{"compound": "rutile TiO₂", "system": "point defect Ir(Ti), charge +2, spin 3/2, about D2h symmetry, nucleus: Ir with 6 O at 1.89 to 1.94 Å, part of the defect and with the most spin", "method": "r2SCAN on HSE06 geometries", "remark": "transition-metal guests' couplings missed their lab check; the orbital term is left out, and may be large; the isotropic part lacks core polarization; in a test radical the isotropic part was over 25% off the all-electron value", "anisotropic ¹⁹³Ir hyperfine constant b (A∥ = a + 2b) [MHz]": -0.81}